- Mo substituting for Si at the asymmetric 60° grain boundary (-9 3 4)/(-5 -1 20) in C11b MoSi2, lowest arrangement found, 3.32 antisite atoms per nm²: RPBE (remark: not checked against measurements) average segregation energy per antisite atom relative to a substitutional site in bulk MoSi2 (negative if bound) -3.34 eV